DFT (LDA) run on Mo4S3Se4Te [P3m1] finished: hole effective mass m_h* harmonically averaged over directions = 1.069 m_e
DFT (LDA) run on BiKO2 [R-3m] finished: hole effective mass m_h* harmonically averaged over directions = 2.589 m_e
r2SCAN+rVV10 run on In3ScO6 [R3], keeping the In3GaO6 lattice (remark: doubtful) finished: hole effective mass m_h* harmonically averaged over directions = 1.833 m_e
DFT (PBEsol) run on lithium calcium aluminum fluoride (LiCAF), +1.5% (0001) biaxial strain (remark: doubtful) finished: hole effective mass m_h* harmonically averaged over directions = 7.468 m_e
GLLB-SC run on Al3B4N7 [Cm], external pressure of 8 GPa finished: hole effective mass m_h* harmonically averaged over directions = 1.141 m_e
DFT (r2SCAN) run on TiLaNO2 [Pmma] finished: hole effective mass m_h* harmonically averaged over directions = 0.496 m_e
DFT (r2SCAN) run on GeSiO4 [Fmmm], external pressure of 16 GPa finished: hole effective mass m_h* harmonically averaged over directions = 1.805 m_e
GFN1-xTB (tight binding) run on Ge2Si [Imm2], at 2 GPa (remark: doubtful: the gap is so narrow that the bands may be inverted) finished: hole effective mass m_h* harmonically averaged over directions = 0.162 m_e
DFT (PBE) run on beta-Mg3As2 [P-3m1], +1% biaxial strain in the (10-10) plane finished: hole effective mass m_h* harmonically averaged over directions = 0.172 m_e
DFT (r2SCAN) run on SnTi2Pb3O9 [Cm], +4.5% shear, axes [001] and [010] finished: hole effective mass m_h* harmonically averaged over directions = 0.587 m_e, strain energy = 5.542 meV atom⁻¹, shear component of the stress tensor = 2.187 GPa
DFT (PBEsol) run on Cs2Tl2I3Cl3 [R3m] finished: hole effective mass m_h* harmonically averaged over directions = 0.661 m_e
DFT (PBEsol) run on TiSi3O8 [R3m], -4.5% axial strain along [1-100] at fixed cross-section (remark: doubtful) finished: hole effective mass m_h* harmonically averaged over directions = 1.855 m_e
DFT (PBE) run on α-Si3N4 [P31c], +1.5% biaxial strain in the (0001) plane (remark: doubtful) finished: hole effective mass m_h* harmonically averaged over directions = 1.332 m_e, strain energy = 6.828 meV atom⁻¹
DFT (PBEsol) run on InSc3YN5 [Cm], -1.5% (010) biaxial strain finished: hole effective mass m_h* harmonically averaged over directions = 0.569 m_e, strain energy = 7.668 meV atom⁻¹, half-trace of the in-plane stress tensor (compression negative) = -6.686 GPa
GFN1-xTB (tight binding) run on B3N2P [Cm] finished: hole effective mass m_h* harmonically averaged over directions = 0.619 m_e, G_Hill = 94.01 GPa, Hill Young's modulus E_H = 239.0 GPa, ν_VRH = 0.271, longitudinal wave velocity of the polycrystalline aggregate = 10.67 km/s
DFT (PBE) run on W2GaCuO8 [P2], -3% (001) biaxial strain (remark: doubtful) finished: hole effective mass m_h* harmonically averaged over directions = 2.071 m_e